Computed values

We ran r2SCAN meta-GGA on amorphous Fe68B21Co11 (remark: a learned potential made the glass) and found that its elastic modulus (E) is 168.556 GPa.
We ran r2SCAN meta-GGA on Ti2AuSn (#139) and found that its principal component of the electric field gradient at the gold site is -26.5 ×10²¹ V/m² and its gold electric field gradient (EFG) asymmetry parameter is 0.00.
We ran r²SCAN+rVV10 on Mo2C(010) grown on BaSi2O5(100) (remark: this method failed a lab check: work of separation) and found that its ideal work of separation (W_sep) is 0.68 J/m^2.
We ran r²SCAN+rVV10 on the Sb(0001)–Pb-terminated PbTiO3(100) interface and found that its interface spacing is 3.40 angstrom.